InNb3 (Cmcm) by r²SCAN => computed VBM–CBM gap 0.00 eV; vs experimental value: InNb3 (Pm-3n): band gap 0 eV (a metal, no gap)
InZr3 (Pm-3n) by GGA-PBEsol => electron-phonon resistivity at 300 K 49.9 μΩ·cm
BiSn4In4Sb3 (P-43m) by GGA-PBEsol (remark: doubtful) => N(E) within ~0.4 eV of EF 0.485 states/eV per atom
Rh3IrYCa (R3m) by r²SCAN => volume per atom 17.6 Å3/atom
Ti3S3Se2Te (R3) by HSE06+D3(BJ) => volume per atom 19.9 Å3/atom
W4S5Se3 (P3m1), at a pressure of 1 GPa by r2SCAN+D3(BJ) => (V − V0)/V0 -2.019 %
Hf2S (P63/mmc), +1.2% uniaxial strain along [11-20] by GGA-PBEsol => computed VBM–CBM gap 0.00 eV
Zn2AuHf (F-43m) by rSCAN => volume per atom 16.6 Å3/atom